Q: What does DFT-HSE06 give for BaAsP2 in P-1?
A: The calculated band gap is 1.1 eV.

Task: estimate the DFT-HSE06 result for the (010) facet of InRh3Mg2 in Cmmm, orthorhombic (t_film = 13.2 Å).
Answer: calculated band gap 0.0 eV

Q: What does mBEEF give for Fe5Si in P4/mmm, tetragonal?
A: The calculated band gap is 0.0 eV.

Q: What does mBEEF give for the (100) facet of Pt2MnZr in I4/mmm, tetragonal (t_film = 12.0 Å)?
A: The calculated band gap is 0.0 eV.

Task: estimate the HSE12 result for the (001) facet of SnGeO4 in C2/m, monoclinic (t_film = 7.4 Å).
Answer: calculated band gap 4.8 eV

Q: What does PBEsol+SOC give for MoFe2 in P63/mmc, hexagonal (remark: doubtful)?
A: The calculated band gap is 0.0 eV.

Q: What does TM give for the (110) facet of AuPd2Hf in P4/mmm, tetragonal (t_film = 12.1 Å)?
A: The calculated band gap is 0.0 eV.

Q: What does DFT-PBEsol give for the (0001) surface of hcp Sn in P63/mmc (10.7 Å film)?
A: The calculated band gap is 0.0 eV.
In the lab, bulk Sn (α) shows a band gap of 0.0 eV (300 K, direct).

Q: What does BLYP give for the (100) facet of Zr2Sr2Sb2OF2 in I4/mmm, tetragonal (t_film = 4.3 Å)?
A: The calculated band gap is 0.0 eV.

Q: What does TM give for ReMoS4 in Pc, monoclinic?
A: The calculated band gap is 0.0 eV.

Q: What does DFT-PBEsol give for a (0001) surface slab of Co4Fe (~8 Å thick ({111} of the parent cubic lattice))?
A: The calculated band gap is 0.0 eV.

Task: estimate the HSE06+D3(BJ) result for an atomically thin sheet of Pt2TiTa2Se10 in Cm, monoclinic (2-layer slab).
Answer: calculated band gap 0.0 eV